Calculated properties

Task: estimate the optB86b-vdW result for a sheet of WSeTe (Imm2) (2 layers).
Answer: calculated smallest direct gap 1.096 eV

Q: What does DFT (r2SCAN) give for the (11-20) CFO₃RbSr surface (P-6m2) (5.3-Å-thick slab)?
A: The calculated smallest direct gap is 4.217 eV.

Q: What does HSE06@PBE give for a two-dimensional crystal of ordered InCl₀.₅Br₀.₅ (Amm2) (2 layers thick)?
A: The calculated smallest direct gap is 2.075 eV.

Q: What does DFT-PBE give for a (100) film of CaBGeP (about 8 Å thick (on the ordered crystal's own axes), with Zr for the outermost Ge)?
A: The calculated smallest direct gap is 0.286 eV.